Simulation summary

GaN (10-10) slab with every top Ga bonded to one NH2 and every top N to one H, after swapping 1.0 NH2/nm² for Cl, 0.99 nm² cell
functional: r²SCAN+rVV10
shift of the vacuum level from the unmodified surface (against the potential deep in the slab): 0.42 eV